DFT results

[GGA-PBEsol] Al4 Fe2 Mn1 (R-3m), at 20 GPa (remark: doubtful): change in volume = -11.15 %
[GGA-PBEsol] Co5 Ni2 Pd1 (R3m), at 15 GPa: change in volume = -5.482 %
[r²SCAN] IrAlO4 (I41md), at 2.5 GPa: change in volume = -0.945 %
[r²SCAN] Rh1 Ti2 (I4/mmm), at 2.5 GPa: change in volume = -1.405 %
[GGA-PBEsol] Ca3 Fe1 Nb2 O9 (P-3m1), at 12 GPa (remark: doubtful: the cells may be in different spin or electronic states, so their differences needn't come from the stated change): change in volume = -10.60 %
[r²SCAN] chalcopyrite cadmium germanium arsenide (I-42d), at 2 GPa: change in volume = -2.958 %
[HSE06+D3] C3H12GaN (R3m), at 4 GPa: change in volume = -19.65 %
[r²SCAN] Nb3 Sb2 (R-3m), at 2 GPa: change in volume = -1.502 %
[r²SCAN] ordered YAs0.5Sb0.5 (P3m1), at 6 GPa: change in volume = -7.113 %
[rev-vdW-DF2] S1 Se1 Tl1 (P21/c), at 6 GPa (remark: doubtful: the cells may differ in a second way, such as a distortion that only some of them made, so their differences needn't come from the stated change): change in volume = -20.32 %
[HSE06+D3] B4 C1 Cl6 O1 (R3m), at 0.5 GPa: change in volume = -6.544 %
[r²SCAN] PbSi5Ge6 (P3m1), at 0.5 GPa: change in volume = -0.673 %
[r²SCAN] Lu1 N2 Y1 (P-3m1), at 8 GPa: change in volume = -4.084 %
[HSE] Cl2 I1 Li1 (P63/mmc), at 0.5 GPa: change in volume = -2.668 %
[GGA-PBEsol] manganese(III) sulfide (R-3c), at 3 GPa: change in volume = -2.846 %
[r²SCAN] Ru3 V2 Y1 (P4/mmm), at 9 GPa: change in volume = -4.245 %
[r²SCAN] Ni4 Ti3 (R-3), at 6 GPa: change in volume = -3.065 %
[r2SCAN+D3(BJ)] Hf1 S6 Ta1 Zr1 (P3m1), at 0.5 GPa: change in volume = -1.401 %
[r²SCAN] Sc3C2 (R-3m), at 10 GPa: change in volume = -10.50 %
[r²SCAN] Hf1 N4 Ti2 Zr1 (R3m), at 6 GPa: change in volume = -2.058 %
[r²SCAN] Al2 As2 In3 P3 (R3m), at 4 GPa: change in volume = -4.916 %
[r²SCAN] SrTi2HfO6 (P4/mmm), at 6 GPa: change in volume = -2.831 %
[r²SCAN] Al3 Pt1 Ru2 (P4/mmm), at 5 GPa: change in volume = -2.163 %
[r²SCAN] CuPt-ordered GaP0.5As0.5, at 2 GPa: change in volume = -2.332 %